## monoclinic ZrO2 in P21/c, C on O's site next to Nb on Zr's site, in its lowest form at each charge
DD-r²SCAN results
remark: not checked against measurements
relaxation volume in charge state +3 with the Fermi level at the valence band maximum: -0.4 Å³
relaxation volume ΔV_rel of the +3 charge state, Fermi energy at the conduction band edge: 0.5 Å³
dE_f/dε_∥ ((001) biaxial strain, tension positive, charge state +3, E_F = E_VBM): 33 meV/%
strain derivative of the defect formation energy under uniaxial tension along [100], charge state +3, Fermi level at the VBM: 45 meV/%

## rutile (titanium(IV) oxide), cobalt substituting for titanium (Co_Ti), charge +2, spin 3/2, about Cs symmetry, nucleus: Co with 6 O at 1.81 to 1.91 Å, part of the defect, 1.83 Å from the atom with the most spin
DD-PBE0 on HSE06 geometries results
remark: transition-metal guests' couplings missed their lab check; a lower, rearranged state exists; the orbital term is left out, and may be large
A_iso(⁵⁹Co): -64.5 MHz
⁵⁹Co anisotropic HFCC T (A_∥ = a_iso + 2T): -21.4 MHz

## 4H-carborundum, rhenium substituting for carbon (Re_C), 4H polytype, quasi-cubic (k) C site, charge +1, 2 unpaired electrons, Re relaxed off the site, no free-carrier scattering, averaged over directions
r²SCAN + T-matrix and Boltzmann transport results
remark: this method missed its lab check on dopants that give free carriers; the defect's scattering is probably a little low; leaves out scattering by the defect's spin or reorientation
threshold defect concentration (10% decrease in lattice thermal conductivity κ_lat, 300 K): 9.5e+17 cm⁻³
threshold defect concentration (50% decrease in lattice thermal conductivity κ_lat, 300 K): 2.1e+19 cm⁻³

## a shorted capacitor of tetragonal (P4mm) PbZr0.5Ti0.5O3 (001) between Co-ended CoAl(001) electrodes, 16 cation planes thick, ending in (Zr,Ti)O2 below and PbO above, ordered alloy, CsCl-type CoAl strained to fit the film, abrupt single-domain model, polarized toward the top interface, at the interface that the polarization points toward
r²SCAN+rVV10 results
remark: not checked against measurements
distance between the film's outermost cation plane and the first electrode plane: 1.96 Å
first-layer buckling of the electrode: 0.22 Å
areal Bader charge density of the nearer half of the electrode: 0.02 e/nm²
mean O Bader charge (outermost O sites of the film): -1.20 e
maximum protrusion of film oxygen beyond the film's outermost cations: -0.15 Å